First-principles data

Ti8Ru3Pd (P4/mmm) / DFT-HSE06 / ΔHf -0.61 eV atom⁻¹
Ba4Se3 (R-3m) / optPBE-vdW / ΔHf -1.81 eV atom⁻¹
PbSnSTe (R3m) / DFT-PBEsol / ΔHf -0.39 eV atom⁻¹
Sr3NiSb2O9 (P-3m1) / r2SCAN-L (remark: doubtful: it includes the strain energy of another functional's geometry) / ΔHf -2.18 eV atom⁻¹
RbK2Cu3P2 (R-3m) / PET-MAD-S 1.6 (machine-learned potential) / ΔHf -0.43 eV atom⁻¹
Cr2NiB2 (Immm) / MACE-MPA-0 (machine-learned potential) / ΔHf -0.36 eV atom⁻¹
BaHfV2O8 (P-3m1) / optPBE-vdW / ΔHf -3.12 eV atom⁻¹
Ti2ScN (R3m) / DFT-PBEsol / ΔHf -1.00 eV atom⁻¹